According to r²SCAN, an In atom (bonded to 5 O and 1 H; to 5 O without the defect; 1.94 Å from the defect) at interstitial H (charge -1; as H on metal; nearest metals Zn at 1.7 Å, In at 1.9 Å, Ga at 2.9 Å, In at 3.1 Å and Ga at 3.5 Å) in a-InGaZnO4 (cooling rate 270 K/ps) (remark: such values missed their lab check, which had only other elements; a learned potential made the glass; usually not the lowest form at this charge; includes a lasting rearrangement of the glass) has a quadrupole coupling constant C_Q of ¹¹⁵In of 115 MHz and an asymmetry parameter η of the electric field gradient tensor of 0.74.